| crystal | space group | case | method | remark | result |
|---|---|---|---|---|---|
| MgCdZnO3 | Cmc2_1 | - | WC | - | calculated direct band gap 0.929 eV |
| KYAg10 | P6/mmm | +1.6% uniaxial strain along [1-100] | vdW-DF | - | calculated band gap 0.00 eV |
| Fe2RuZn | Fm-3m | - | PBEsol | - | magnetic moment per atom 1.49 μ_B/atom |
| Ba2BiNbO6 | Amm2 | - | PBE | - | formation energy from the elements -2.41 eV/atom |
| In2GaAl3N6 | Cm | - | PET-MAD-S 1.6 (machine-learned potential) | - | formation energy from the elements -0.93 eV/atom |
| Cu2AuIn | F-43m | at 4 GPa | SevenNet-l3i5 (machine-learned potential) | without LO-TO splitting | highest phonon wavenumber at q = 0 (without LO–TO splitting) 151 cm-1 |
| ordered Sn0.5GeSi1.5N4 | C2 | - | WC | - | calculated band gap 2.26 eV |
| MgSnSb2 | Ima2 | - | LAK | doubtful: it includes the strain energy of another functional's geometry | formation energy from the elements 0.11 eV/atom |